Simulation summary

With PBE+D3(BJ), we obtain for an As dopant on a Se site (site 3 of 3) in InGa3Se3S in P3m1 (site fraction 1/12) an a-axis lattice constant of 3.810 Å, a c-axis lattice parameter of 15.54 Å, an average bond length at the dopant site (3 nearest neighbors) of 2.421 Å and a change in cell volume per atom of -1.267 %.
With PBEsol+D3(BJ), we obtain for Hg4Te3S in P-43m a formation enthalpy of -0.09 eV per atom.
With r2SCAN, we obtain for Sc2AlInN4 in Pmmm (remark: doubtful) an average ε_∞ of 8.124 and a n_∞ (orientational average) of 2.850.
With PBEsol, we obtain for a (100)-oriented surface of InAgTe2 in P-421m (film thickness 11.0 Å) an electron affinity (EA) of 4.67 eV.
With r2SCAN+D3(BJ), we obtain for Sb8Se5STe6 in P1 (remark: doubtful: it includes the strain energy of another functional's geometry) an alloy formation enthalpy from the P1 parent compounds Sb4S3Te3 and Sb4Se3Te3 of 0.491 meV/atom.
Calculations on AlGaS3 in R3c with PET-OMat-S (machine-learned potential) yield a modulus of rigidity (Hill average) of 37.68 GPa, an isotropic Young's modulus in the Voigt–Reuss–Hill (VRH) scheme of 99.10 GPa, a single-crystal elastic constant C11 of 153.7 GPa, a single-crystal elastic constant C12 of 69.43 GPa, a single-crystal elastic constant C13 of 51.06 GPa and a single-crystal elastic constant C33 of 154.2 GPa.
Calculations on a Cr dopant on a vanadium site in V2CoNiSi2 in P-4m2 (site fraction 1/8) with PBE yield a substitution energy E_sub of 0.60 eV.
Calculations on a Bi dopant on a Sb site in CuMnSb in I-4m2 (site fraction 1/8) with PBEsol yield an electronic density of states near the Fermi level (within about 0.4 eV) of 0.407 states/eV per atom, a total spin magnetic moment of the cell of 0.001 Bohr magnetons and a maximum spin magnetic moment on a single atom of 3.850 Bohr magnetons.